DFT results

homogeneous gas-phase protolytic reaction between Pt(NH2)Cl(CO)2 and NH3 producing Pt(NH2)2(CO)2 and HCl / collision-limit rate theory on PBE0-D3(BJ)//ωB97X-D3(BJ) (remark: the same calculation in ωB97M-V missed its lab check on rates; no saddle was found, and the real rate may be far lower) / upper bound on log10(k_∞/cm³ molecule⁻¹ s⁻¹) at 100 °C: -22.7 / upper bound on log10(k_∞/cm³ molecule⁻¹ s⁻¹) at 200 °C: -19.9 / upper bound on log10(k_∞/cm³ molecule⁻¹ s⁻¹) at 300 °C: -18.1 / upper bound on log10(k_∞/cm³ molecule⁻¹ s⁻¹) at 400 °C: -16.8
dissociation of adsorbed Ta(CH3OH)(CH3O)2N to adsorbed Ta(CH3O)2N and CH3OH on N-terminated ε-TaN(10-11) / RPBE//rev-vdW-DF2 (remark: the barrier may be too low, as DFT didn't follow the whole path) / reaction barrier measured from the adsorbed reactant: 0.12 eV
hexagonal ZnO (P63mc, #186), hexagonal wurtzite, stretched by the same strain along both axes in (0001), thickness unconstrained / PBEsol (remark: not checked against measurements) / theoretical strength σ_th under biaxial loading (first maximum of true stress vs. strain): 10.3 GPa / biaxial engineering strain ε_peak corresponding to the peak stress: 6.5 %
non-crystalline In–Ga–Zn oxide with [In]:[Ga]:[Zn] = 2:3:1, O atom (of a hydroxyl; neighbours In at 2.22 Å (which has 6 O), In at 2.23 Å (6 O), In at 2.27 Å (6 O); H at 0.989 Å; 0.99 Å from the defect) at interstitial H (charge -1; as a hydroxyl; nearest metals In at 2.6 Å, In at 2.7 Å, In at 2.7 Å, In at 2.8 Å and In at 2.9 Å) / r2SCAN (remark: such values missed their lab check; a learned potential made the glass; it may ionize in a larger cell; metals trap two of the electrons, and in HSE06 such forms are almost never as stable as charge +1; includes a lasting rearrangement of the glass) / C_Q(¹⁷O): -5.05 MHz / asymmetry parameter η of the electric field gradient tensor: 0.42
Nb_5 cluster on hydroxylated α-Al2O3(0001) with 15.3 bridging OH groups per nm², most stable structure located, not reacted with the substrate / rev-vdW-DF2 (remark: the same calculation in r2SCAN+rVV10 missed its lab check; rests on an intact structure that is metastable against reacting with the surface) / binding energy per atom relative to isolated adatoms (positive = bound): 3.25 eV / E_form per atom (vs. bulk metal): 2.61 eV / fragmentation energy, N → 3 + 2 atoms, both fragments adsorbed: 4.93 eV
α-quartz SiO2(10-10) with 7.6 vicinal silanols per nm², ordered monolayer of the silanetriol C10H7F17O3Si (O-H* + R-Si(OH)3 → O-Si(OH)2R* + H2O, R = 1H,1H,2H,2H-perfluorodecyl), 2.55 molecules per nm², 2 per cell / rev-vdW-DF2 (remark: this kind of calculation missed its lab check; such changes were mostly too negative; the silanes aren't cross-linked) / coating-induced vacuum level shift without band bending: 0.21 eV
amorphous gallium zinc oxide with an atomic Ga:Zn ratio of 5:1, O atom (bonded to 3 Ga; 3.26 Å from the defect) at an O vacancy (charge 0; the missing O was bonded to 2 Ga and 1 Zn; nearest metals Ga at 1.2 Å, Ga at 1.6 Å, Zn at 2.5 Å, Ga at 3.1 Å and Ga at 3.3 Å) / LAK on r2SCAN geometries (remark: such values missed their lab check; a learned potential made the glass) / C_Q(¹⁷O): 5.31 MHz
perovskite SrHfO3:Zn,Nb (1 Zn_Hf + 2 Nb_Hf per 8 f.u.), zero-stress geometry in P-1, lowest-energy atomic arrangement found, axes chosen so that a_pc ≤ b_pc ≤ c_pc / r2SCAN+rVV10 (remark: not checked against measurements) / lattice parameter a: 4.036 Å / b: 4.049 Å / c: 4.055 Å / volume per f.u.: 66.25 Å³ / average M–X–M angle between connected octahedra: 159.3 ° / maximum lattice angle deviation from 90°: 0.2 °
Hf(NEtMe)4 adsorbed on a free monolayer of WS2, molecular adsorbate, areal density 0.72 nm⁻² / r2SCAN+rVV10 / E_def,surf: 0.00 eV / deformation energy of the adsorbate: 0.30 eV / adsorbate-surface interaction energy E_int at the adsorbed geometry: -1.10 eV / non-local van der Waals contribution to the adsorption energy: -0.86 eV
amorphous In-Zn oxide (In:Zn = 1:2), 11 non-hydroxyl O atoms (those within 4 Å of the defect) at interstitial H (charge +1; as a hydroxyl; nearest metals Zn at 2.5 Å, Zn at 2.6 Å, Zn at 2.6 Å, Zn at 2.7 Å and Zn at 2.9 Å) / r2SCAN (remark: not checked against measurements; a learned potential made the glass; without the cell's charged background, about 0.2 eV higher per unit of positive charge) / initial-state contribution to the mean oxygen 1s binding-energy shift from the same atoms in the absence of the defect: 0.05 eV
NH2/H-terminated AlN(10-10) (one NH2 on each surface Al, one H on each surface N), band of the scissor of NH2 bonded to Al (the higher in wavenumber of 2 such; 2 modes per cell) at the reacting site after the step N-H* + N-Hf(NH2)3* → (N)2Hf(NH2)2* + NH3 (earlier: HfCl4 binds at N-H and loses Cl as HCl, then NH3 replaces the grafted group's Cl with NH2, releasing HCl (three times)), 0.9 nm² surface cell / r2SCAN+rVV10 (remark: the product may have lower forms) / mean harmonic wavenumber weighted by IR intensity: 1569 1/cm / harmonic frequency of the deuterated isotopologue (D replacing H): 1161 1/cm
aqueous cleavage of the Si-Si bond of Si(OH)F-Si on an edge of a ten-atom silicon cage capped with H, as on a (100) face (a cluster model of silicon), by water (helped by NH3), plus 3 explicit H2O, etchant conc. 1 M, proceeding associatively / PBE0-D3(BJ)/SMD//B3LYP-D4 (remark: this method missed its lab check) / Gibbs free energy barrier at 25 °C (largest rise from the reactants or any preceding minimum): 51.2 kJ mol⁻¹ / base-10 logarithm of the per-bond Eyring rate in s⁻¹ at 25 °C and an etchant concentration of 1 mol L⁻¹: 3.8
clean (110) facet of NiAl, ordered monolayer of the phosphonic acid C8H19O3P (R-PO(OH)2 → RPO3H* + ½ H2, R = octyl), 4.33 molecules/nm², 1 per cell / r2SCAN+rVV10 on rev-vdW-DF2 geometries (remark: this kind of calculation missed its lab check; such changes were mostly too negative) / work function shift ΔΦ on coating: -2.03 eV
surface step CpRh(cod)* → Rh(cyclo[CCHCHCHCH])(cod)* + H* on the Rh(211) surface, cod: 1,5-cyclooctadiene / harmonic transition-state theory on optB88-vdW//rev-vdW-DF2 (remark: the same calculation in rev-vdW-DF2 missed its lab check on barriers; an adsorbate's ring lies on the surface, and has nearly left its metal) / log10 of the forward rate coefficient in s⁻¹ at 200 °C: 8.1 / log10 of the forward rate coefficient in s⁻¹ at 300 °C: 9.1 / log10 of the forward rate coefficient in s⁻¹ at 400 °C: 9.7 / log10 of the reverse reaction rate per site in s⁻¹ at unit coverages and 300 °C: -1.3
reaction Al(acac)Cl* → AlCl* + acac* on Al/Cu-terminated η2-CuAl(001) (axes b < c < a), acac: acetylacetonate / optB88-vdW//rev-vdW-DF2 (remark: this method puts whole depositions too far uphill) / energy of reaction with all species adsorbed separately: 1.19 eV
S substituting for Si at the (113) twin boundary in C54 TiSi2, one solute atom per 0.72 nm², with a the shortest axis and c the longest / PBEsol (remark: not checked against measurements; may depend strongly on the coverage; the fracture surfaces are metastable) / Rice-Wang change in work of separation per solute atom, solute at its most stable site on either fracture surface (negative if embrittling): -0.96 eV
reaction [ReO3(OH)(H2O)] + C6H6O2 ⇌ [ReO3(C6H5O2)(H2O)] + H2O in aqueous solution, ligand, in any protonation state: catecholate / ωB97M-V/SMD//B3LYP-D4 with no outer waters (remark: not checked against measurements, and ωB97M-V/SMD's mean absolute error on binding constants is 9.3 log units) / decadic logarithm of K_eq at 25 °C: -2.4 / standard Gibbs free energy change for the reaction at 25 °C: 13.9 kJ mol⁻¹
cubic Y2O3 (Ia-3), Ca on Y's site next to F on O's site, in its lowest form at each charge / r2SCAN (remark: not checked against measurements) / (−1/0) level relative to the valence band maximum: 4.58 eV / dε(0/-1)/dP, referenced to the VBM: 16 meV/GPa / pressure derivative of the (0/-1) level depth below the conduction-band minimum: 11 meV/GPa
freestanding AlN thin film with (0001) orientation and 7 cation layers derived from the wurtzite structure (P63mc), 2×2 supercell, 3 × (OH⁻ on the +P face, H⁺ on the −P face), 1 Lu_Al per 33 Å² cell in the outermost +P cation layer / one-shot HSE06 on r2SCAN+rVV10 orbitals and geometries (remark: not checked against measurements; includes a lasting rearrangement of the host; sensitive to the arrangement of H; the k-mesh can miss a band edge; 4f levels left out) / ionization potential E_vac − E_VBM at the positively polarized surface: 5.55 eV / IP (P⁻ surface): 3.91 eV / electron affinity (positive polarization face): 2.45 eV / EA of the negatively polarized surface: 0.82 eV / calculated bandgap (counting any surface states): 3.10 eV
reaction NiCp(NO)* → Ni(Cp)* + NO* on Si-terminated NiSi2(111) precovered with 7.8 Cl per nm², supercell area of 1.15 nm² / rev-vdW-DF2 (remark: this method missed its lab check on clean surfaces' barriers; an adsorbed state may be short-lived; the surface itself rearranges; the layer rearranges into a higher form than its reference, and a lower one may exist; only an estimate, as no saddle converged) / reaction barrier measured from the adsorbed reactant: 1.03 eV
amorphous InGaZnO4 of low density (5.24 g/cm³), O atom (neighbours Zn at 1.96 Å (which has 4 O), In at 2.09 Å (4 O), In at 2.15 Å (5 O), Zn at 2.26 Å (4 O); 3.34 Å from the defect) at an O vacancy holding two H (charge 0; as two H on metals; the missing O was bonded to 1 In, 1 Ga and 1 Zn; nearest metals Ga at 1.7 Å, Zn at 2.0 Å, In at 2.6 Å, Zn at 3.0 Å and In at 3.6 Å) / HSE06 on r2SCAN geometries (remark: such values missed their lab check; a learned potential made the glass; includes a lasting rearrangement of the glass) / C_Q(¹⁷O): 4.42 MHz / asymmetry parameter η of the electric field gradient tensor: 0.15
Sb on Si's site near the interface of SiO2 on Si0.75Ge0.25(001) strained to Si, 1.7 Å into the amorphous SiO2 from interface 1, at a site bonded to 4 O, Fermi level at the VBM of Si0.75Ge0.25, against rhombohedral Sb and Si / HSE06 (remark: one site in one model; includes a wider rearrangement of the stack; not checked against measurements) / formation energy of the defect with charge q = +1: 5.08 eV / formation energy of the defect with charge q = 0: 5.14 eV
one Pb atom on defect-free freestanding single-layer 1H-MoSe2 / rev-vdW-DF2 on r2SCAN+rVV10 geometries (remark: the same calculation in r2SCAN+rVV10 missed its lab check) / E_b at the lowest-energy site, relative to the free atom (positive = bound): 1.08 eV / penetration transition-state energy vs. free atom: 4.30 eV
monoclinic HfO2, defect pair of a scandium-on-hafnium substitution and a tin-on-hafnium substitution, charge 0, spin 1/2, about C1 symmetry, nucleus: Sc with 7 O at 2.05 to 2.34 Å, part of the defect, 2.19 Å from the atom with the most spin / HSE06 (remark: transition-metal guests' couplings missed their lab check) / scandium-45 isotropic hyperfine constant: -12.2 MHz / ⁴⁵Sc dipolar hyperfine coupling constant T (A_∥ = a_iso + 2T): -0.30 MHz